At the HSE06 on r2SCAN geometries level, an In atom (bonded to 6 O at 2.14 to 2.30 Å) in low-density amorphous InGaZnO4 (5.24 g/cm³) (defect-free quenched configuration #2) (remark: such values missed their lab check, which had only other elements; a learned potential made the glass) shows a ¹¹⁵In NQCC (C_Q) of 60 MHz.